## BaMgO<sub>6</sub>SrW (P4/nmm)
r²SCAN results
high-frequency dielectric constant ε<sub>∞</sub> (r2SCAN): 4.15

## (010) BiTi<sub>3</sub> surface (Cmcm)
r²SCAN results
workfunction: 3.93 eV

## (011) CoNiY surface (Imma)
r²SCAN results
remark: perhaps lowered by a distortion
surface energy γ: 1.46 J/m2

## (11-20) CuHf<sub>5</sub>Sn<sub>3</sub> surface (P6<sub>3</sub>/mcm)
GGA-PBEsol results
surface energy γ: 1.82 J/m2

## CuS<sub>3</sub>Ta (Pnma)
AMSET (on r2SCAN's bands) results
electron mobility in the cell: 19.0 cm2/V·s
μ<sub>p</sub> in the cell: 16.7 cm2/V·s

## (10-11) C36 HfZn<sub>2</sub> surface (P6<sub>3</sub>/mmc)
r²SCAN results
surface energy γ: 1.76 J/m2

## 2H-CuO<sub>2</sub>Y (P6<sub>3</sub>/mmc)
r²SCAN results
density: 5.00 g/cm^3
decomposition energy ΔE<sub>d</sub> (compound minus competing phases): 20 meV atom⁻¹
crystal binding energy relative to isolated atoms: 6.02 eV atom⁻¹

## (0001) Mn5Si3-type Si<sub>3</sub>Zr<sub>5</sub> surface
r²SCAN results
surface energy γ: 1.88 J/m2

## MnO<sub>8</sub>P<sub>2</sub>Sn (P2<sub>1</sub>/m)
PBEsol+DMFT at 600 K, paramagnetic results
maximum DMFT instantaneous local moment √⟨m_z²⟩: 4.88 μ_B
maximum persistent local moment μ<sub>loc</sub> (one Cartesian component, paramagnetic DMFT): 4.86 μ_B
E<sub>g</sub> (DMFT, paramagnetic): 2.76 eV

## FeIrO<sub>4</sub> (I4<sub>1</sub>md)
HSE results
calculated smallest valence-to-conduction band separation at the same k-point: 0.71 eV

## Br<sub>4</sub>MgNa<sub>2</sub> (Cmmm)
diffusion Monte Carlo on cohesion (with LDA's fixed nodes, against r2SCAN) results
cohesive energy correction ΔE<sub>coh</sub> from diffusion quantum Monte Carlo: 0.05 eV atom⁻¹

## Fe<sub>4</sub>Pt (R-3m)
r²SCAN results
density: 10.91 g/cm^3
decomposition energy ΔE<sub>d</sub> (compound minus competing phases): 8 meV atom⁻¹
crystal binding energy relative to isolated atoms: 5.04 eV atom⁻¹
electronic density of states at the Fermi level N(E<sub>F</sub>): 0.49 per eV per atom